Simulation summary

[HSE06] monoclinic ZrO2 [P21/c], N on O's site next to Ti on Zr's site, charge 0, spin 1/2, on the O site with 3 Zr at a mean 2.09 Å, about C1 symmetry, nucleus: O with 1 Ti at 1.86 Å and 2 Zr at 2.15 to 2.22 Å, 2.66 Å from the atom with the most spin (remark: this charge is never the stable one): ¹⁷O isotropic hyperfine coupling constant = -13.0 MHz, A_dip(¹⁷O) (A∥ = A_iso + 2A_dip) = -9.31 MHz, nuclear quadrupole coupling constant of ¹⁷O = -1.43 MHz, EFG asymmetry parameter η = 0.59, site spin magnetisation (Voronoi-cell integration) = 0.057 electrons, Ns↑ − Ns↓ in the atom's PAW sphere = 0.002 electrons
[r2SCAN on HSE06 geometries] rutile titania [P4_2/mnm, no. 136], Pd_Ti defect, charge +2, spin 1, about Cs symmetry, nucleus: O with 1 Pd at 1.95 Å and 2 Ti at 1.95 to 1.97 Å, 2.97 Å from the atom with the most spin, mean of 2 alike (remark: a lower, rearranged state exists; in a test radical the isotropic part was over 25% off the all-electron value): ¹⁷O isotropic hyperfine coupling constant = -0.87 MHz, A_dip(¹⁷O) (A∥ = A_iso + 2A_dip) = 3.20 MHz
[DD-PBE0 on HSE06 geometries] ordered Hf0.5Zr0.5O2 [Pc, no. 7], nearest-neighbor N_O–Si_Hf pair, polar orthorhombic phase, Hf and Zr in alternate (001) planes, charge 0, spin 1/2, on the O site with 2 Hf and 1 Zr at a mean 2.11 Å, about C1 symmetry, nucleus: O with 1 Si at 1.72 Å, 1 Hf at 2.18 Å and 1 Zr at 2.52 Å, 2.4 Å from the atom with the most spin (remark: this charge is never the stable one): ¹⁷O isotropic hyperfine coupling constant = -31.6 MHz, A_dip(¹⁷O) (A∥ = A_iso + 2A_dip) = -13.3 MHz, nuclear quadrupole coupling constant of ¹⁷O = -3.88 MHz, site spin magnetisation (Voronoi-cell integration) = 0.076 electrons
[DD-PBE0 on HSE06 geometries] rutile germania, nearest-neighbor Al_Ge–Si_Ge pair, charge 0, spin 1/2, about Cs symmetry, nucleus: O with 1 Si at 1.94 Å, 1 Al at 2.01 Å and 1 Ge at 2.02 Å, with the most spin: ¹⁷O isotropic hyperfine coupling constant = -56.1 MHz, A_dip(¹⁷O) (A∥ = A_iso + 2A_dip) = -123 MHz, nuclear quadrupole coupling constant of ¹⁷O = -11.4 MHz, site spin magnetisation (Voronoi-cell integration) = 0.802 electrons